Computed values

Task: estimate the harmonic transition-state theory on r2SCAN+rVV10//rev-vdW-DF2 result for the reaction cyclo[CCH(O)CH2CH2CCHCH2CH2]* → cyclo[CCH(O)CH2CH2CCHCH2CH]* + H* on Ir(111) (remark: the same calculation in rev-vdW-DF2 missed its lab check on barriers).
Answer: log10 of the forward rate coefficient in s⁻¹ at 200 °C 12.3, log10 of the forward rate coefficient in s⁻¹ at 300 °C 12.5, log10 of the forward rate coefficient in s⁻¹ at 400 °C 12.6 and log10 of the reverse rate coefficient in s⁻¹ per surface site at 300 °C, for unit coverages of the reacting species 5.8